Simulation summary

compound; space group; theory; result
Rb4NaPu3O12; Im-3m; r2SCAN; formation energy -2.49 eV per atom
Ti₃NbMn; No. 12; r2SCAN; "unscreened plasma energy of free electrons 3.13 eV; least unscreened plasma energy over polarisations 2.17 eV; lowest plasmon 9.91 eV; sunlight absorbed by an opaque piece 38 %; daylight through a 10 nm film 15 %; width of hyperbolic range 0.00 eV"
La₂PoO₂; No. 139; r2SCAN; "field gradient Vzz (O) 0.41 ×10²¹ V/m²; field gradient's asymmetry (O) 0.00; quadrupole coupling size (O) 0.257 MHz; highest NQR line (O) 0.077 MHz"
C15 HfCo2; Fd-3m; r2SCAN; "field gradient Vzz (Hf) 0.00 ×10²¹ V/m²; field gradient Vzz (Co) -4.12 ×10²¹ V/m²; field gradient's asymmetry (Co) 0.00; quadrupole coupling size (Co) 41.8 MHz; highest NQR line (Co) 8.96 MHz"
Hf2Pd2Ga3; C2/m; r2SCAN; "quadrupole coupling size (Pd) 82.1 MHz; highest NQR line (Pd) 24.6 MHz"
CaAl₁₁; No. 141; r2SCAN; "reflectance (450 nm) 84 %; reflectance (550 nm) 85 %; reflectance (633 nm) 86 %; reflectance (650 nm) 86 %"
Ti4CuO2; Cmcm; r2SCAN; "electrons per atom (filled shells, Ti 3d) 2.9; band centre from the Fermi level (filled shells, Ti 3d) -2.23 eV; electrons per atom (filled shells, Cu 3d) 9.6; band centre from the Fermi level (filled shells, Cu 3d) -3.92 eV; electrons per atom (filled shells, O 2p) 4.9; band centre from the Fermi level (filled shells, O 2p) -7.74 eV"
YIrH₅; No. 71; r2SCAN; "mean Bader charge (Y) 2.06 e; mean Bader charge (Ir) -0.29 e; mean Bader charge (H) -0.35 e"
ordered Hf₀.₅Ti₀.₅Te₂; No. 10; r2SCAN+rVV10; "nearest neighbours (Ti–Te) 2.79 Å; nearest neighbours (Hf–Te) 2.85 Å"
Tb2Cu(SO4)2(OH)4; P21/c; r2SCAN+U; "electrons per atom (filled shells, S 3p) 1.2; band centre from the valence band top (filled shells, S 3p) -6.94 eV; electrons per atom (filled shells, O 2p) 4.9; band centre from the valence band top (filled shells, O 2p) -3.49 eV"
Rb₂SnW₃O₁₂; No. 5; r2SCAN; electron effective mass 3.80 electron masses
YSc₂Pd₉; No. 123; r2SCAN; "colour CIELAB (L*) 80; colour CIELAB (a*) -2; colour CIELAB (b*) -8; colour CIELAB (C*) 9"
Na₃SmMn₃O₃(AsO₄)₃; No. 176; r2SCAN+U; "quadrupole coupling size (Mn) 17.2 MHz; highest NQR line (Mn) 4.55 MHz; field gradient Vzz (As) -7.33 ×10²¹ V/m²; field gradient's asymmetry (As) 0.05; quadrupole coupling size (As) 55.1 MHz; highest NQR line (As) 27.6 MHz"
Sr₃Al₂VO₉; No. 164; r2SCAN; "mean Bader charge (Sr) 1.62 e; mean Bader charge (Al) 2.60 e; mean Bader charge (V) 2.37 e; mean Bader charge (O) -1.38 e"
AuSbS3; P21/c; HSE06; calculated band gap 1.44 eV
CsKAuH₃; No. 194; HSE06; calculated band gap 3.20 eV